First-principles data

An In atom (bonded to 6 O; 3.54 Å from the defect) at an O vacancy (charge +2; the missing O was bonded to 1 In, 1 Ga and 1 Zn; nearest metals In at 2.2 Å, Zn at 2.2 Å, Ga at 2.8 Å, Zn at 3.1 Å and In at 3.5 Å) in low-density amorphous InGaZnO4 (5.24 g/cm³) was studied in HSE06 on r²SCAN geometries (remark: such values missed their lab check, which had only other elements; a learned potential made the glass; includes a lasting rearrangement of the glass), where its C_Q (e²qQ/h) of ¹¹⁵In equals 160 MHz.